Q: What does rev-vdW-DF2 give for RuCl2(CO)3* on Al/Ru-terminated RuAl(110) (remark: this method missed its lab check)?
A: The adsorption energy E_ads (negative = bound) is -4.90 eV and the ΔE_f (vs. Ru(s), CH4(g), H2O(g), HCl(g), H2(g)) is 1.13 eV.

Q: What does HSE give for Ag on Zn's site next to Mg on Zn's site in wurtzite ZnO (space group P63mc) (charge 0, spin 1/2, about C1 symmetry, nucleus: O with 3 Zn at 1.94 Å and 1 Ag at 2.29 Å, 2.29 Å from the atom with the most spin)?
A: The net p-electron spin within the atom's projector augmented-wave sphere is 0.051 electrons.

Q: What does GGA-PBEsol give for the band of the O-H stretch of weakly hydrogen-bonded OH bonded to three La (the lower in wavenumber of 2 such; one mode per cell) on hydroxylated hexagonal La2O3(0001) at a coverage of 10.0 OH per nm² (1.2 nm² cell) (remark: such values missed their lab check in r2SCAN+rVV10; one of several forms of this termination)?
A: The harmonic normal-mode frequency is 3501 cm⁻¹.

Q: What does LAK on r2SCAN geometries give for an O atom (bonded to 4 In; 3.92 Å from the defect) at an O vacancy holding one H (charge +1; as H on metal; the missing O was bonded to 3 In; nearest metals In at 2.1 Å, In at 2.2 Å, In at 2.9 Å, In at 3.7 Å and In at 3.7 Å) in amorphous mixed oxide of indium, gallium and zinc in the atomic proportions 4:1:1 (remark: such values missed their lab check; a learned potential made the glass)?
A: The electric quadrupole coupling constant C_Q of the O-17 nucleus is 4.13 MHz.

Q: What does RPBE-D3(0) on r2SCAN+rVV10 geometries give for one Ne atom on free-standing graphene with a 16-atom hole (four rings, fused as in pyrene) whose 10 rim atoms are replaced by O (remark: r2SCAN+rVV10 missed its lab check on the few such cases measured)?
A: The physisorption energy (negative if bound) is -0.042 eV.

Q: What does ωB97M-V/C-PCM//B3LYP-D4 give for acid hydrolysis of the In–P bond in the InP cluster model In(OH)2(H2O)-PH2 by aqueous H3O⁺ (4 further explicit waters, etchant at 1 mol/L, hydrolysis) (remark: this method missed its lab check; the change with temperature is unreliable; the metal has fewer neighbors than in many solids, so may react far more easily than its film; the metal may hold too few waters; ωB97M-V's barriers on metals are below measured ones)?
A: The base-10 logarithm of the per-bond Eyring rate in s⁻¹ at 80 °C and an etchant concentration of 1 mol L⁻¹ is -2.0 and the base-10 logarithm of the per-bond Eyring rate in s⁻¹ at 160 °C and an etchant concentration of 1 mol L⁻¹ is 0.7.

Q: What does r²SCAN give for an additional Ni atom in organosilicate glass (SiCOH) containing one CH3 group for every three Si (charge -1, Fermi level at mid-gap, mean over cells' lowest sites) (remark: not checked against measurements; the glass is a bond-switching model)?
A: The E_sol (ref. bulk Ni) is 4.90 eV and the insertion energy relative to an isolated Ni atom is 0.31 eV.

Task: estimate the LAK on r2SCAN geometries result for an O atom (bonded to 3 In; 3.76 Å from the defect) at interstitial H (charge +1; as a hydroxyl; nearest metals In at 2.6 Å, In at 2.8 Å, In at 2.9 Å, In at 2.9 Å and In at 3.1 Å) in non-crystalline In-Zn oxide of metal composition In:Zn = 5:1 (remark: such values missed their lab check; a learned potential made the glass).
Answer: electric quadrupole coupling constant C_Q of the O-17 nucleus 4.30 MHz

Task: estimate the PBEsol on HSE06 geometries result for the Ti-La pair (TiHf–LaHf) in hafnon (HfSiO4) (charge +1, spin 1, about C1 symmetry, nucleus: O with 1 Si at 1.65 Å and 1 Hf at 2.08 Å, 7.05 Å from the atom with the most spin).
Answer: ¹⁷O Fermi contact term -16.2 MHz, anisotropic ¹⁷O hyperfine coupling constant b (A∥ = a + 2b) -33.1 MHz, e²qQ/h for ¹⁷O -6.02 MHz and net spin within the atom's Voronoi cell 0.416 electrons

Q: What does DD-PBE0 give for fluorine incorporated in place of oxygen in a low-density amorphous InGaZnO4 network (mass density 4.75 g/cm³) (at an O site originally bonded to Ga at 1.88 Å, In at 2.10 Å, In at 2.22 Å, Zn at 2.47 Å) (remark: a learned potential made the glass; not checked against measurements; one site in one model; may include the glass's own relaxation; includes a lasting rearrangement of the glass; a lower form of another sort isn't counted)?
A: The (+/-) transition level below the conduction band is 0.57 eV.

Task: estimate the rev-vdW-DF2 result for the band of the Ir-Si stretch of Si bonded to three C and Ir (mixed with the skeletal bend at Si bonded to three C and Ir; one mode per cell) at the reacting site after the step SiHMe3 → SiMe3* + H* on clean Ir(111) surface (1.0 nm² cell) (remark: not checked against measurements; the product may have lower forms).
Answer: I_IR per cell (E ⊥ surface) 13 km/mol

Q: What does one-shot HSE06 on r2SCAN+rVV10 orbitals and geometries give for a free-standing (101) film of 6 cation layers cut from tetragonal (P42/nmc) HfO2 (indexed on a 3.6 × 3.6 × 5.2 Å cell, with 2 H2O taken up on each face, doped with 2 Al for Hf and 1 O vacancy per 45 Å² cell, dopants in the outermost cation layer at the face with the lower vacuum level before doping) (remark: not checked against measurements; includes the doped film's leaving its phase; sensitive to the arrangement of H; the k-mesh can miss a band edge)?
A: The IE on the side of the slab with the higher vacuum level before doping is 7.72 eV, the ionisation potential at the surface with the lower vacuum level before doping is 5.75 eV, the EA of the face with the higher vacuum level before doping is 2.96 eV, the EA, face with the lower undoped vacuum level is 0.98 eV and the theoretical band-gap energy (counting any surface states) is 4.77 eV.

Q: What does LAK on r2SCAN geometries give for a Ga atom (neighbours O at 1.88, 1.90, 1.94, 1.95 and 1.96 Å; nearest metal Ga at 2.91 Å; 2.62 Å from the defect) at interstitial H (charge +1; as a hydroxyl; nearest metals Ga at 2.3 Å, Ga at 2.5 Å, Ga at 2.6 Å, Ga at 2.7 Å and Ga at 2.9 Å) in non-crystalline In-Ga oxide of metal composition In:Ga = 1:5 (remark: such values missed their lab check; a learned potential made the glass)?
A: The ⁷¹Ga quadrupolar coupling constant C_Q is 20.4 MHz and the EFG asymmetry parameter η is 0.35.

Task: estimate the r²SCAN result for a S-vacancy complex (VSi–SSi) in diamond cubic Si (space group Fd-3m, No. 227) (in its lowest form at each charge).
Answer: relaxation volume (charge state -1, electron reservoir at the VBM) -18.2 Å^3, relaxation volume in charge state -1 with the Fermi level at the conduction band minimum -15.3 Å^3, minimum dE_f/dε over defect orientations for biaxial tensile strain in the (001) plane, q = -1, E_F at the VBM 112 meV/%, max. slope of formation energy vs. (001) biaxial tensile strain across orientational variants of the defect, q = -1, E_F = VBM 194 meV/%, strain derivative of the defect formation energy for uniaxial stress along [110] (tensile strain positive), charge state -1, E_F at the VBM, minimum over defect orientations 18 meV/% and formation energy change per unit tensile strain under [110] uniaxial stress, highest value over orientations, q = -1, E_F at the valence band maximum 164 meV/%

Task: estimate the PBEsol + Landauer transport result for Ni substituting for Si at the (113) twin boundary in C54 TiSi2 (1.4 solute atoms per nm², with a the shortest axis and c the longest) (remark: the same calculation in r2SCAN missed its lab check on pure metals' clean boundaries; may not be converged).
Answer: ΔRA relative to the clean boundary 0.14 fΩ m², areal resistance 1.79 fΩ m², mean probability of electron backscattering at the interface 51.9 % and G/A (Landauer) 0.2890 ×10¹⁵ S/m²

Q: What does r²SCAN give for an isolated 2.4 nm thick (0001) slab of TaSi2 (space group P6222, No. 180) (11 atomic layers, 300 K, current along [11-20], by projection on atomic spheres)?
A: The ballistic conductance projected onto layer 7 from the top (Ta + Si), normalized to the total is 4.7 %, the ballistic conductance projected onto layer 8 from the top (Ta + Si), normalized to the total is 6.6 %, the ballistic conductance projected onto layer 9 from the top (Ta + Si), normalized to the total is 6.3 %, the ballistic conductance projected onto layer 10 from the top (Ta + Si), normalized to the total is 7.5 % and the ballistic conductance projected onto layer 11 from the top (Ta + Si), normalized to the total is 19.1 %.

Task: estimate the r2SCAN molecular dynamics result for the recoil ejection of SiF from the surface of Si0.5Ge0.5(100)-(2×1) fully H-terminated on the dimers, with 0.8 F per nm² on former H sites (kick along the outward normal to the group SiF as a whole, which has 2 Si-Si and 1 Si-Ge bonds to the surface and whose Si lies 1.57 Å below the highest atom, 1.22 nm² cell at 0 K) (remark: not checked against measurements).
Answer: kinetic energy left in the outward centre-of-mass motion of SiF once free of the surface, estimated for a recoil of 8.598 eV 0.74 eV

Q: What does r²SCAN give for an In atom (bonded to 6 O; 2.98 Å from the defect) at interstitial H (charge -1; as H on metal; nearest metals Ga at 1.6 Å, In at 2.3 Å, In at 3.0 Å, Ga at 3.4 Å and In at 3.5 Å) in non-crystalline In-Ga oxide of metal composition In:Ga = 3:1 (remark: not checked against measurements; a learned potential made the glass; usually not the lowest form at this charge; includes a lasting rearrangement of the glass; without the cell's charged background, about 0.2 eV higher per unit of positive charge; with the core hole its sign may differ)?
A: The ΔE_B(In 1s, initial state) with respect to the pristine-film In average is -0.12 eV and the initial-state In 1s core-level shift (CLS) from the same atom's binding energy in the pristine structure is 0.11 eV.

Q: What does LAK on r2SCAN geometries give for BAs (F-43m) with Ge on 6.25% of the As sites (2.3×10²¹ cm⁻³) (periodic array of neutral dopants, at the undoped r2SCAN lattice, no spin-orbit coupling) (remark: not checked against measurements)?
A: The ratio of doped to pristine band group velocity at the Fermi level, with supercell folding corrected for is 0.98, the Fermi-surface spectral weight of the unfolded band is 85 %, the Ge character of the band at the Fermi surface is 9.3 % and the contribution of the replaced host atom to the band at the Fermi surface before doping is 3.4 %.

Q: What does GGA-PBEsol give for a cluster of 6 Mo atoms on the bare IrO2(110) surface (lowest form found, unreacted with the surface) (remark: the same calculation in r2SCAN+rVV10 missed its lab check; may include a change of the surface itself; a larger cell may hold a lower, longer shape; rests on an intact structure that is metastable against reacting with the surface; the thin slab distorts)?
A: The cluster binding energy per atom vs. separated adatoms on the surface (positive = bound) is 0.54 eV and the single-atom removal energy, referenced to an isolated adatom on the surface is 0.31 eV.

Q: What does rev-vdW-DF2 give for the band of the symmetric Si-C stretch of CH3 bonded to Si (one mode per cell) at the reacting site before the step O-H* + O-SiMe2(NMe2)* → (O)2SiMe2* + HNMe2 (earlier: SiMe2(NMe2)2 binds at O-H and loses NMe2 as HNMe2) on hydroxylated α-Al2O3(0001) with a bridging OH density of 15.3 nm⁻² (1.4 nm² cell)?
A: The mean bond distance of the stretching bonds is 1.884 Å.

Q: What does transition-state theory on r2SCAN+rVV10 give for the reaction Al-N + H2 → Al-H + H-N of one molecule with one Al-N bond in Al3O3N in the amorphous state (at one 1.97 Å bond picked as typical, with the attacked Al bonded to 3 O and 2 N, and the leaving N to 4 Al at angles of 88°, 98° and 124° to the bond) (remark: not checked against measurements; a learned potential made the glass; other bonds change too; no tunnelling or back reaction)?
A: The lg A at 25 °C (prefactor A in s⁻¹, incl. ZPVE contribution) is 14.4, the lg A at 400 °C (prefactor A in s⁻¹, incl. ZPVE contribution) is 13.6 and the lg A at 900 °C (prefactor A in s⁻¹, incl. ZPVE contribution) is 13.3.

Task: estimate the LAK ΔSCF on r2SCAN geometries result for an O atom (neighbours Zn at 1.90 Å (which has 3 O), Zn at 1.98 Å (4 O), Zn at 2.02 Å (4 O), In at 2.44 Å (6 O); 2.45 Å from the defect) at an O vacancy (charge +2; the missing O was bonded to 4 Zn; nearest metals Zn at 2.0 Å, Zn at 2.1 Å, Zn at 2.3 Å, Zn at 2.5 Å and Zn at 3.3 Å) in non-crystalline In-Zn oxide of metal composition In:Zn = 1:5 (remark: not checked against measurements; a learned potential made the glass; includes a lasting rearrangement of the glass; without the cell's charged background, about 0.2 eV higher per unit of positive charge).
Answer: ΔBE(O 1s) relative to the O mean in the defect-free film 0.55 eV

Task: estimate the r²SCAN result for a Ga atom (bonded to 4 O; 3.82 Å from the defect) at an O vacancy holding two H (charge 0; as two H on metals; the missing O was bonded to 2 Ga and 1 Zn; nearest metals Ga at 1.7 Å, Ga at 1.9 Å, Zn at 2.0 Å, Ga at 3.0 Å and Ga at 3.2 Å) in amorphous Ga-Zn oxide (Ga:Zn = 5:1) (remark: such values missed their lab check; a learned potential made the glass).
Answer: ⁷¹Ga quadrupolar coupling constant C_Q -12.5 MHz and EFG asymmetry parameter η 0.60

Q: What does r²SCAN give for He interstitial migration in wurtzite BeO (path: the lowest for long-range travel along one line, charge 0) (remark: not checked against measurements)?
A: The minimum eigenvalue of ΔP_ij = P_ij(saddle) − ⟨P_ij(ground state)⟩, averaged over orientations, P being the elastic dipole tensor (positive for expansion) is -5.1 eV, the middle eigenvalue of ΔP = P_saddle − ⟨P_ground state⟩, with ⟨ ⟩ the average over orientations (positive for lattice expansion) is 7.1 eV and the max. principal value of the migration dipole tensor, transition state minus orientational average of the ground state (> 0 for expansion) is 7.1 eV.

Task: estimate the rev-vdW-DF2 result for the reaction HI* → H* + I* on Rh(111) precovered with 7.0 Cl per nm² (1.01 nm² cell).
Answer: I-H separation at the saddle point for the dissociating bond 1.71 Å, imaginary frequency of the transition state (magnitude, rigid slab) 484 cm⁻¹, net Bader charge on the adsorbate in the activated complex 0.22 e and ΔZPE‡ (forward) -0.05 eV

Task: estimate the r²SCAN result for Ga on As's site at the As core of the perfect 60° dislocation in GaAs (space group F-43m) (Burgers vector 1/2⟨110⟩, line along ⟨110⟩, glide plane (111), core structure: glide set, with a 5/7 ring and a single period, one defect per 16.0 Å of line) (remark: not checked against measurements).
Answer: Fermi level above the bulk VBM at which the defect at the core changes between charge states +2 and +1 0.21 eV, Fermi level above the bulk VBM at which the defect at the core changes between charge states +1 and 0 0.44 eV, charge transition level ε(+1/0) in the bulk, relative to the VBM 0.05 eV, charge transition level ε(0/-1) in the bulk, relative to the VBM 0.21 eV and charge transition level ε(-1/-2) in the bulk, relative to the VBM 0.52 eV

Task: estimate the binary-encounter-Bethe (BEB) theory on G0W0 levels//ωB97X-D3(BJ) result for gaseous Fe(CO)2 (name: dicarbonyliron) (remark: not checked against measurements).
Answer: total electron impact ionisation cross-section at 8 eV 0.220 Å², total electron impact ionisation cross-section at 10 eV 0.710 Å², total electron impact ionisation cross-section at 12 eV 1.26 Å², total electron impact ionisation cross-section at 15 eV 2.00 Å², total electron impact ionisation cross-section at 20 eV 3.76 Å² and total electron impact ionisation cross-section at 30 eV 6.74 Å²

Q: What does RPBE give for Ag segregated to the (21-31) twin boundary in hexagonal close-packed Ru (1.07 solute atoms per nm²) (remark: the same calculation in r2SCAN missed its lab check)?
A: The solute segregation energy from its most stable site in bulk Ru to the most favourable segregation site (negative for exothermic segregation) is -0.91 eV.

Task: estimate the HSE06 on r2SCAN geometries result for an H atom (of a hydroxyl; nearest O at 0.995 and 1.67 Å; its O has Zn at 2.03 Å (which has 4 O), Zn at 2.12 Å (5 O), In at 2.14 Å (5 O)) at interstitial H (charge +1; as a hydroxyl; nearest metals Zn at 2.4 Å, Zn at 2.4 Å, Zn at 2.4 Å, Zn at 2.6 Å and In at 2.7 Å) in amorphous In-Ga-Zn oxide (In:Ga:Zn = 1:1:4) (remark: such values missed their lab check, which had only other elements; a learned potential made the glass; includes a lasting rearrangement of the glass).
Answer: C_Q(²H) 0.202 MHz and EFG asymmetry parameter η 0.05

Q: What does r2SCAN on r2SCAN+rVV10 geometries give for a Mo atom (in Cl4Mo; bonded to 4 Cl, and to 2 Au of the surface) of the adsorbed product of the step MoCl5 → MoCl4* + Cl* on clean Au(111) surface (coverage 0.86 per nm²) (remark: the real surface's full reconstruction is left out; the product may have lower forms)?
A: The ground-state partial charge on Mo from Bader analysis is 1.63 e, the Bader charge of Mo with the core hole (hole charge included) is 1.32 e, the local spin moment m_s(Mo) in the ground state is 1.89 Bohr magnetons, the μ_spin(Mo) with the core hole is 2.56 Bohr magnetons and the screening electrons gained by the adsorbate with the core hole (Bader count, which overstates charge transfer) is 1.13.

Task: estimate the BEEF-vdW on rev-vdW-DF2 geometries result for an ordered monolayer of the thiol C10H5F17S (R-SH → RS* + ½ H2, R = 1H,1H,2H,2H-perfluorodecyl) on bare Ti(0001) surface (2.69 molecules per nm², 1 per cell) (remark: this kind of calculation missed its lab check; r2SCAN+rVV10's magnetism here may be an artefact; such changes were mostly too negative; without spin, though the layer may be magnetic).
Answer: change in work function after coating (Δφ) -0.80 eV